## Ti3SiO8 (No. 12)
PBEsol results
⟨d_NN⟩ (Ti site, 6-fold coordination): 1.951 Å

## ordered TiVS3.5Se0.5 (No. 6)
PBE+D3(BJ) results
⟨d_NN⟩ (Ti site, 6-fold coordination): 2.433 Å

## Ge3TiO8 (No. 10)
r2SCAN results
⟨d_NN⟩ (Ti site, 6-fold coordination): 1.949 Å

## titanium tetrachloride (No. 13)
PBE+D3(BJ) results
⟨d_NN⟩ (Ti site, 6-fold coordination): 2.373 Å

## TiSn3S3Se5 (No. 6)
PBE+D3(BJ) results
⟨d_NN⟩ (Ti site, 6-fold coordination): 2.538 Å

## ordered Hf0.25Zr0.25Ti0.5S2 (No. 12)
r2SCAN results
⟨d_NN⟩ (Ti site, 6-fold coordination): 2.446 Å

## Hf2TiGeO8 (No. 10)
PBEsol results
⟨d_NN⟩ (Ti site, 6-fold coordination): 1.974 Å